Calculated properties

According to r²SCAN+rVV10 with HSE06 band edges, the La_Ba defect in ordered LiBaSb0.5As0.5 (P-6m2) (remark: further charges may be stable) has a unpaired electrons (charge +1) of 0.00 and a unpaired electrons (charge 0) of 1. According to r²SCAN+rVV10, GdAlCl6 (C2) has a layer net moment of 7 μB per formula unit, a layer thickness between outermost nuclei of 2.76 Å, a layer spacing in the crystal of 5.79 Å and a shortest contact between layers of 3.53 Å.